- Mn3CrCoGe3 in P6322: MACE-MPA-0 (machine-learned potential) elastic constant C44 46.51 GPa, VRH Poisson's ratio 0.289, aggregate compressional wave velocity V_P 4.970 km s⁻¹, speed of sound (shear waves, polycrystal) 2.706 km s⁻¹, Debye temperature from elastic constants 377.0 K